α-cristobalite SiO2(101) surface with 4.9 single silanol groups per nm², surface O atom (bonded to Si, and to Sn of the adsorbate; 0.4 Å below the adsorbate-free surface's top heavy atom) beside the adsorbed product of the step Sn-O-H* + HfCl4 → Sn-O-HfCl3* + HCl (earlier: SnCl4 binds at O-H and loses Cl as HCl, then H2O replaces the grafted group's Cl with OH, releasing HCl (three times)), areal coverage of 0.61 per square nanometer by r²SCAN+rVV10 (remark: the product may have lower forms) -> O-Si bond distance 1.61 angstrom, O–Sn bond length to the adsorbate 1.93 angstrom